Relaxed structures from a DFT study of the reaction MoO2Cl2* → MoO2Cl* + Cl* on Mo(321) precovered with 7.2 CH3 per nm²

They can include metastable forms and reference structures, such as a clean host or a free molecule. Learned potentials proposed many of the starting structures, and made any amorphous part.

A slab (C8H24Mo66), relaxed in rev-vdW-DF2 with the first 30 atoms held:
98
Lattice="9.9571 0 0 -1.9914 11.1768 0 0 0 25" pbc="T T F"
Mo 0 0 6
Mo 7.966 1.863 6
Mo 5.974 3.726 6
Mo 3.983 5.588 6
Mo 1.991 7.451 6
Mo 0 9.314 6
Mo 2.987 0.532 6.841
Mo 0.996 2.395 6.841
Mo 8.961 4.258 6.841
Mo 6.97 6.121 6.841
Mo 4.978 7.983 6.841
Mo 2.987 9.846 6.841
Mo 5.974 1.065 7.683
Mo 3.983 2.927 7.683
Mo 1.991 4.79 7.683
Mo 0 6.653 7.683
Mo 7.966 8.516 7.683
Mo 5.974 10.379 7.683
Mo 8.961 1.597 8.525
Mo 6.97 3.46 8.525
Mo 4.978 5.322 8.525
Mo 2.987 7.185 8.525
Mo 0.996 9.048 8.525
Mo -0.996 10.911 8.525
Mo 3.983 0.266 9.366
Mo 1.991 2.129 9.366
Mo 0 3.992 9.366
Mo 7.966 5.854 9.366
Mo 5.974 7.717 9.366
Mo 3.983 9.58 9.366
Mo 6.99 0.806 10.221
Mo 4.99 2.666 10.234
Mo 3.005 4.53 10.209
Mo 1.01 6.396 10.203
Mo -0.985 8.262 10.22
Mo 6.99 10.12 10.212
Mo 6.019 5.053 11.034
Mo 0.025 1.324 11.079
Mo 7.986 3.18 11.076
Mo 4.024 6.884 11.053
Mo 2.03 8.773 11.056
Mo 0.017 10.63 11.054
Mo 1.001 3.728 11.835
Mo 4.958 0.018 11.903
Mo 3.007 1.875 11.91
Mo -0.977 5.574 11.897
Mo 6.98 7.458 11.875
Mo 4.994 9.305 11.874
Mo 7.916 0.493 12.74
Mo 5.971 2.396 12.736
Mo 2.013 6.077 12.749
Mo 0.015 7.944 12.735
Mo 4.012 4.21 12.785
Mo 7.97 9.826 12.842
Mo 2.972 8.514 13.428
Mo 1.003 1.151 13.456
Mo 7.027 4.836 13.518
Mo 5.022 6.669 13.451
Mo 1.039 10.398 13.502
Mo 8.988 2.964 13.633
Mo 0.052 5.294 14.242
Mo 2.08 3.465 14.303
Mo 8.059 7.244 14.325
Mo 5.823 8.988 14.284
Mo 3.985 10.912 14.319
Mo 3.88 1.476 14.453
H -1.443 10.163 14.814
C 7.78 9.404 15.277
C 9.644 1.578 15.397
H 0.541 0.863 15.525
C 7.876 3.872 15.504
H 0.669 9.89 15.528
H 8.757 0.972 15.639
H 6.951 4.529 15.601
H -1.472 8.727 15.821
C 1.029 10.929 15.817
H 6.781 1.179 15.891
C 5.678 1.294 15.985
H 5.551 2.39 15.997
H 7.562 2.925 15.953
C -0.518 6.679 16.075
H 7.296 9.982 16.083
H -0.149 2.316 16.196
H 8.587 4.329 16.212
H 0.259 5.857 16.234
C 4.676 9.629 16.179
C 2.896 2.92 16.268
H 5.043 8.574 16.322
H 2.174 0.194 16.367
H 0.055 7.575 16.361
H 3.321 3.913 16.517
H 3.61 9.549 16.46
H 1.824 10.704 16.542
H 3.547 2.172 16.749
H 1.912 2.803 16.764
H 8.682 6.467 16.854
H 5.187 10.253 16.931
H 5.384 0.876 16.961
